Computed values

Within r²SCAN, CuCo2S3 (Cc) is found to have a volume of 18 Å³ per atom.
Within r2SCAN+rVV10, ZnGaSbTe (P1) is found to have a volume of 28 Å³ per atom.
LiMg2GaSe4 (I-4) was studied in HSE, where its volume equals 25 Å³ per atom.
LaZrAs (I4/mmm) was studied in r²SCAN, where its volume equals 25 Å³ per atom.